We ran PW91 on a (11-20)-oriented surface of ferroelectric lithium metatantalate in R3c (d_slab = 10.3 Å) and found that its ionization potential (IP) is 6.82 eV.

When the (010) surface of M'-LuTaO4 in P2/c (10.8 Å film) is calculated with r2SCAN (remark: doubtful: it includes the strain energy of another functional's geometry), the surface formation energy is 0.79 J m⁻².